crystal	space group	theory	volume [Å³ per atom]
Sc4PAsBiSb	P2/m	HSE06	22.6
Hg2Mg4S3Se3	P3m1	GGA-PBEsol	25.2